Computed values

Within r2SCAN+rVV10, ZnAlPO [Pca21] is found to have a heat of formation of -1.43 eV atom⁻¹.
Within r2SCAN+rVV10, ZnIn$_2$SnO$_6$ [Ibca, #73] is found to have a heat of formation of -1.85 eV atom⁻¹.
Within r2SCAN, Co₉NaSi₄ [I4/mcm, tetragonal] is found to have a mass per unit volume of 6.60 g/cm³, an energy relative to the most stable decomposition products of 99 meV atom⁻¹, a cohesive energy of 4.62 eV atom⁻¹ and a total density of states (TDOS) at E$_F$ of 0.52 per eV per atom.
Within HSE06, Na4CdO3 [Cc] is found to have a computed smallest direct gap of 2.38 eV and a computed energy gap including spin-orbit interaction of 2.38 eV.
NiCuAg3 [P4/nmm] was studied in r2SCAN, where its volume per atom equals 14.8 Å³/atom.
Mo2Te3 [P-1] was studied in r2SCAN+rVV10, where its volume per atom equals 26.3 Å³/atom.
Within r2SCAN, the (0 0 1) face of HfTi$_5$Cr$_6$Ge$_6$ [P2$_1$/m, #11] is found to have a surface energy per unit area of 2.05 J m-2.
Within r2SCAN, FeGaPo$_2$ [P2/c, #13] is found to have a maximum magnetic moment on an individual atom of 3.23 μB, a magnetisation μ$_{0M}$ of 0.00 T and an energy advantage of parallel spin alignment over the best alternative arrangement of -138.7 meV per magnetic atom.
Within r2SCAN, the (1 3 0) face of silver aluminium telluride (AgAlTe$_2$) [Pmc2$_1$, #26] is found to have a surface energy per unit area of 0.25 J m-2.
Within r2SCAN, Hf$_4$NiB [P6$_3$/mmc, #194] is found to have a volume per atom of 18.1 Å³/atom.
Within r2SCAN, LaAu$_3$Zn$_5$ [P6$_3$/m, #176] is found to have a volume per atom of 18.2 Å³/atom.
Ga$_2$NbO$_5$ [P$\bar{1}$, #2] was studied in r2SCAN, where its mass per unit volume equals 6.02 g/cm³, its energy relative to the most stable decomposition products equals 38 meV atom⁻¹, its cohesive energy equals 5.62 eV atom⁻¹ and its total density of states (TDOS) at E$_F$ equals 0.14 per eV per atom.
Within r2SCAN, the (01$\bar{1}$2) face of La$_2$TiNbO$_3$N$_3$ [R3, #146] is found to have a surface energy per unit area of 1.49 J m-2.
Within r2SCAN, BaTi$_5$Al$_3$ [P4/mmm, #123] is found to have a heat of formation of -0.08 eV atom⁻¹.
Within r2SCAN+rVV10, FeBSe$_3$ [Pnma, #62] is found to have a magnetization M of 0.00 μ_B/atom.
Within r2SCAN, low-temperature phase manganese bismuth [P6$_3$/mmc, #194] is found to have a magnetization M of 1.97 μ_B/atom. In experiments on it, the saturation moment per atom is 1.98 μB (low-temperature phase).
Within r2SCAN+U, the (10-14) surface of CaNiO2 [R-3m] is found to have a surface energy per unit area of 0.81 J m-2.
Within r2SCAN+rVV10, GeSe$_3$S [P2$_1$, #4] is found to have a magnetization M of 0.00 μ_B/atom.
K$_2$ZnO(O$_2$) [Cmc2$_1$, #36] was studied in r2SCAN, where its mass per unit volume equals 3.02 g/cm³, its energy relative to the most stable decomposition products equals 160 meV atom⁻¹ and its cohesive energy equals 3.12 eV atom⁻¹.
CuMoS$_2$ [P$\bar{1}$, #2] was studied in r2SCAN+rVV10, where its heat of formation equals -0.65 eV atom⁻¹.
Within r2SCAN+rVV10, InSn2Sb [Pmmn] is found to have a heat of formation of -0.06 eV atom⁻¹.
Within r2SCAN, Nb$_2$Mn$_3$Al [P6$_3$/mmc, #194] is found to have a bulk modulus B of 113 GPa.
Gd$_2$SnO$_4$ [P2$_1$/m, #11] was studied in r2SCAN+rVV10, where its heat of formation equals -3.07 eV atom⁻¹.
Within r2SCAN+U, FeGaAlRhO$_6$ [P3m1, #156] is found to have a volume per atom of 10.2 Å³/atom.